Formula & Space group & System & lab value & Functional & Remark & Result \\
\hline
rock-salt BaSe & Fm$\bar{3}$m & under biaxial strain of +1.5% in the (001) plane & unstrained BaSe (Fm-3m): band gap = 3.7 eV & WC & - & computed bandgap energy 1.9 eV \\
Mn3Ag2Cu5 & P4/mmm & - & - & MACE-MPA-0 (machine-learned potential) & - & cell volume per atom 14 Å³ per atom \\
CoNi2Cu2 & I4/mmm & - & - & PBE & - & DOS within ~0.2 eV of E$_{F}$ 1.331 states/eV per atom; spin polarization P close to the Fermi level -72.10 %; highest spin moment of any atom 1.702 μ_B; direction-averaged Drude plasma frequency 5.418 eV; Drude plasma frequency for light polarized in the basal plane 5.565 eV; ω$_{p}$ ∥ c 5.112 eV \\
GaInS$_{2}$ & - & 2D sheet, in-plane strain: -0.5%, biaxial & - & r²SCAN & without LO-TO splitting & highest phonon wavenumber at q = 0 (without LO–TO splitting) 338 cm-1 \\
Co$_{3}$MnNi$_{3}$Pt & P$\bar{4}$m2 & - & - & MACE-MPA-0 (machine-learned potential) & - & cell volume per atom 12 Å³ per atom \\
Mn$_{4}$O$_{8}$Zn & R$\bar{3}$m & - & - & WC & - & cell volume per atom 11 Å³ per atom \\
CrFe$_{3}$Sm$_{2}$ & P6$_{3}$/mmc & - & - & PBE & - & cell volume per atom 17 Å³ per atom \\
Cd$_{2}$Te$_{3}$Zn & P6$_{3}$mc & - & - & PBE & - & formation energy per atom -0.4 eV atom⁻¹ \\
BaO$_{9}$Sn$_{3}$Sr$_{2}$ & P4/mmm & under biaxial strain of +1.6% in the (001) plane & - & PBEsol & - & lattice parameter a 4.150 Å; unit-cell parameter c 12.15 Å; mass density 6.451 g/cm^3; average nearest-neighbor distance 2.216 Å; minimum first-shell distance around Sr 2.873 Å; maximum first-shell bond length around strontium 2.934 Å \\
LuCu2Li & Fm-3m & - & - & vdW-DF-cx & - & stiffness matrix element C44 15.46 GPa; Poisson's ratio ν$_{H}$ in the Hill approximation 0.419; aggregate compressional wave velocity V$_{P}$ 3.473 km/s; polycrystalline shear wave velocity 1.299 km/s; elastic Debye temperature θ$_{D}$ 173.4 K \\
Cl$_{12}$Cs$_{4}$SnTi & P4/mmm & - & - & LDA & doubtful & hole eff. mass (directional harmonic avg.) 1.490 m_e \\
As$_{3}$La$_{3}$SSr & P$\bar{6}$m2 & - & - & PBEsol & - & mass density 4.797 g/cm^3; average nearest-neighbor distance 2.907 Å; lattice parameter a 5.084 Å; unit-cell parameter c 11.77 Å; ⟨d$_{NN}$⟩ (Sr site, 3-fold coordination) 2.935 Å \\